Be substituting for Ge in GeS2 [I-42d] (1 in 10) was studied in SOGGA (remark: doubtful: it includes the strain energy of another functional's geometry), where its substitution energy equals 1.59 eV.